DFT results

- InBP2 (space group R3m, #160), -1.2% biaxial strain in the (0001) plane: rev-vdW-DF2 N(E) within ~0.2 eV of EF 0.133 states/eV per atom
- Hf2Cu (space group Fd-3m, #227): optB88-vdW N(E) within ~0.2 eV of EF 0.828 states/eV per atom